β-FeSe in P4/nmm | r2SCAN+rVV10 | F_vib(50 K) 31 meV/atom | F_vib(100 K) 27 meV/atom | F_vib(200 K) 8 meV/atom | F_vib(298 K) -23 meV/atom | F_vib(600 K) -158 meV/atom | F_vib(1000 K) -397 meV/atom
B1 ZrC | r2SCAN+SOC (remark: The undoped crystal's own electrons and holes change the coefficient by 10 μV/K or more up to 10²¹ per cm³ at 300 K, up to 10²¹ at 600 K and up to 10²¹ at 900 K, and the second set's often at heavier doping and lower temperature too. Those values, of which some even have their sign reversed, hang on the overlap, and on giving electrons and holes the same relaxation time. r2SCAN can close a real gap. HSE06 gives these bands no gap) | 300 K conductivity-to-relaxation-time ratio (undoped) 210 ×10¹⁸ per Ω m s | 600 K conductivity-to-relaxation-time ratio (undoped) 210 ×10¹⁸ per Ω m s | 900 K conductivity-to-relaxation-time ratio (undoped) 220 ×10¹⁸ per Ω m s
ScAg4 in I4/m | DFT-r2SCAN | TCR at room temperature 0.36 % per K | ρ(77 K) 1.7 micro-ohm cm | resistivity of a 8 nm nanowire along the most favorable of the three axes at room temperature 24 micro-ohm cm | electronic mean free path λ at room temperature weighted by contribution to the current 18 nm | τ_Drude (300 K) 25 fs | electronic heat conductivity λe at room temperature by the Wiedemann–Franz–Lorenz law 75 W m⁻¹ K⁻¹
PbAs2O6 in P-31m, valence-band holes | HSE06+SOC | thermoelectric power at room temperature and a carrier density of 1e+18 cm⁻³ 496 uV/K | thermoelectric power at room temperature and a carrier density of 1e+19 cm⁻³ 300 uV/K | thermoelectric power at room temperature and a carrier density of 1e+20 cm⁻³ 126 uV/K | thermoelectric power at room temperature and a carrier density of 1e+21 cm⁻³ 41 uV/K
Ba2CoTiO6 in C2/m | r2SCAN+U | ω_max 786 cm^-1 | average phonon frequency ⟨ω⟩ 310 cm^-1 | TD derived from the average phonon frequency 596 K | largest gap in the vibrational density of states (VDOS) 0 cm^-1 | zero-point energy correction 57.7 meV/atom | constant-volume specific heat (Cv, 298 K) 0.422 J/(g K)
BaZnF4 in Pnma | DFT-r2SCAN (remark: without LO-TO splitting) | highest phonon wavenumber at q = 0 (without LO–TO splitting) 517 cm^-1
ordered Ba0.5Sr0.5As in P-62m | r2SCAN+rVV10 | single-axis rms displacement u_rms (Ba, 298 K) 0.103 angstrom | single-axis rms displacement u_rms (Sr, 298 K) 0.109 angstrom | single-axis rms displacement u_rms (As, 298 K) 0.110 angstrom
BaAgScSe2S in Cmcm | DFT-r2SCAN | strongest IR peak position 130 cm^-1 | IIR of the strongest band 725 km/mol | total infrared absorption intensity 2363 km/mol | max. polar LO freq. 304 cm^-1
KLiO in Cmce | DFT-r2SCAN | static dielectric constant ε0 9.3
lithium niobite (LiNbO2), electron transport | r2SCAN+SOC | thermoelectric power at 900 K and a carrier density of 1e+18 cm⁻³ -847 uV/K | thermoelectric power at 900 K and a carrier density of 1e+19 cm⁻³ -649 uV/K | thermoelectric power at 900 K and a carrier density of 1e+20 cm⁻³ -451 uV/K | thermoelectric power at 900 K and a carrier density of 1e+21 cm⁻³ -258 uV/K
orthorhombic BaSi2 in Pnma, valence-band holes | HSE06+SOC | (PF/τ)_max (300 K) 5.6 ×10¹⁰ W/(m K² s) | (PF/τ)_max (600 K) 14 ×10¹⁰ W/(m K² s) | (PF/τ)_max (900 K) 19 ×10¹⁰ W/(m K² s)
vesignieite (BaCu3V2O8(OH)2) in C2/m | DFT-r2SCAN (remark: has imaginary modes) | largest imaginary phonon frequency -84 cm^-1 | ω_max 2853 cm^-1 | highest longitudinal-optic mode frequency at the Brillouin zone centre 2853 cm^-1